First-principles data

Q: What does r2SCAN+rVV10 give for the reaction [C6H4N3]* + HfCl4 → Cl* + [C6H4N3]HfCl3 at a full inhibitor layer of benzotriazole (bound by benzotriazole + NH2* → C6H4N3* + NH3; 3.4 per nm²) on amorphous Si3N4 surface with 4.3 NH2 nm⁻² and 4.3 NH nm⁻² (cell footprint 1.16 nm²) (remark: one patch of a glass that a learned potential made; the slab has a lower form)?
A: The Hf–N distance between the reacting atoms in the transition state is 2.41 Å, the Cl–Si distance between the reacting atoms in the transition state is 2.30 Å, the Hf–Cl distance between the reacting atoms in the transition state is 2.62 Å and the N–Si distance between the reacting atoms in the transition state is 2.52 Å.

Q: What does DFT-HSE06 give for a cobalt atom occupying a hafnium lattice site in monoclinic hafnia in P2_1/c, no. 14 (spin-polarized, total moment 3 μB at charge state +2 and 2 μB at charge state +1, not the lowest-energy structure but a metastable one at charge state +2) (remark: the same atoms are lower as another defect; the spin is unsure; the host also self-traps holes; such energies were too low in their lab check)?
A: The vertical optical ionization energy, hole to the valence band, initial charge state +2 is 1.39 eV.